Within PET-MAD-S 1.6 (machine-learned potential), Y₂Pt₄InAl (P3̄m1) is found to have a wavenumber of the lowest-lying optical phonon at the Brillouin zone centre (negative if imaginary) of 61.68 1/cm.
Rb2NaRhCl6 (P-3m1) was studied in DFT (PBEsol), where its wavenumber of the lowest-lying optical phonon at the Brillouin zone centre (negative if imaginary) equals 43.77 1/cm, its mean high-frequency relative permittivity equals 2.973 and its n_∞ (orientational average) equals 1.724.
Within DFT (PBEsol), Ba2CdZnO2S2 (P3m1) is found to have a wavenumber of the lowest-lying optical phonon at the Brillouin zone centre (negative if imaginary) of 48.92 1/cm.
SrAg₂Zn (R3m) was studied in DFT (PBEsol), where its wavenumber of the lowest-lying optical phonon at the Brillouin zone centre (negative if imaginary) equals 58.53 1/cm.
Within PET-OMat-S+D3(BJ) (machine-learned potential), Zr₂Pt₂AlBi (I4̄2d) is found to have a wavenumber of the lowest-lying optical phonon at the Brillouin zone centre (negative if imaginary) of 85.82 1/cm.
Sn₄PSe₃ (I4/mmm) was studied in DFT (PBEsol), where its wavenumber of the lowest-lying optical phonon at the Brillouin zone centre (negative if imaginary) equals 39.26 1/cm.
RuNi₂Al₃ (P4/mmm) was studied in DFT (PBEsol), where its wavenumber of the lowest-lying optical phonon at the Brillouin zone centre (negative if imaginary) equals 133.7 1/cm.
Within DFT (PBEsol), IrNi5 (Amm2) is found to have a wavenumber of the lowest-lying optical phonon at the Brillouin zone centre (negative if imaginary) of 106.3 1/cm.
Within DFT (PBEsol), Bi₅Se₈ (F4̄3m) is found to have a wavenumber of the lowest-lying optical phonon at the Brillouin zone centre (negative if imaginary) of 25.64 1/cm.
Within PET-OMat-S (machine-learned potential), tetragonal CePdAl₃ is found to have a wavenumber of the lowest-lying optical phonon at the Brillouin zone centre (negative if imaginary) of 83.58 1/cm.
Hg₅S₂Te₃ (I4̄m2) was studied in Stillinger-Weber (force field), where its wavenumber of the lowest-lying optical phonon at the Brillouin zone centre (negative if imaginary) equals 32.13 1/cm.
Within MACE-MPA-0 (machine-learned potential), La₃MnGa₃Ge₂ (P6̄2m) (remark: not the ground state) is found to have a wavenumber of the lowest-lying optical phonon at the Brillouin zone centre (negative if imaginary) of 56.57 1/cm.
Within PET-OMat-S (machine-learned potential), Ag2InGaTe4 (I-42m) is found to have a wavenumber of the lowest-lying optical phonon at the Brillouin zone centre (negative if imaginary) of 33.88 1/cm.
Within DFT (PBEsol), Cs₂PbBr₄ (C2/m) is found to have a wavenumber of the lowest-lying optical phonon at the Brillouin zone centre (negative if imaginary) of 36.64 1/cm.
Within SevenNet-l3i5 (machine-learned potential), Ta4ZnGaC2 (P-6m2) is found to have a wavenumber of the lowest-lying optical phonon at the Brillouin zone centre (negative if imaginary) of 50.98 1/cm.
Within DFT (PBEsol), Sr₆Pt₂Pd (P3̄1m) is found to have a wavenumber of the lowest-lying optical phonon at the Brillouin zone centre (negative if imaginary) of 48.35 1/cm.
Co₄AgSe₈ (F4̄3m) was studied in PET-OMat-S (machine-learned potential), where its wavenumber of the lowest-lying optical phonon at the Brillouin zone centre (negative if imaginary) equals 80.12 1/cm.
Y₂Pt₂In (P4/mbm) was studied in PET-MAD-S 1.6 (machine-learned potential), where its wavenumber of the lowest-lying optical phonon at the Brillouin zone centre (negative if imaginary) equals 35.10 1/cm.
Within DFT (PBEsol), Sr2Pd2Ga (Immm) is found to have a wavenumber of the lowest-lying optical phonon at the Brillouin zone centre (negative if imaginary) of 91.51 1/cm.
Ta₃NbC (C2/m) was studied in DFT (PBEsol), where its wavenumber of the lowest-lying optical phonon at the Brillouin zone centre (negative if imaginary) equals 58.42 1/cm.
Within PET-OMAD-S (machine-learned potential), Zr2AuAg (P4mm) is found to have a wavenumber of the lowest-lying optical phonon at the Brillouin zone centre (negative if imaginary) of 108.8 1/cm.
CuCoS₂ (R3̄m) was studied in MACE-MPA-0 (machine-learned potential), where its wavenumber of the lowest-lying optical phonon at the Brillouin zone centre (negative if imaginary) equals 83.42 1/cm.
Within PET-OMat-S (machine-learned potential), Ba₃Ga₂Si₄ (C2/m) is found to have a wavenumber of the lowest-lying optical phonon at the Brillouin zone centre (negative if imaginary) of -34.77 1/cm.
Mg₂InN (P6₃/mmc) was studied in PET-OMAD-S (machine-learned potential), where its wavenumber of the lowest-lying optical phonon at the Brillouin zone centre (negative if imaginary) equals 31.80 1/cm.